Computed values

crystal  symmetry  method  centroid of the K-projected phonon DOS [cm-1]  centroid of the Mo-projected phonon DOS [cm-1]  centroid of the O-projected phonon DOS [cm-1]
KMo₅O₁₃  P2₁  r2SCAN+U  109  244  428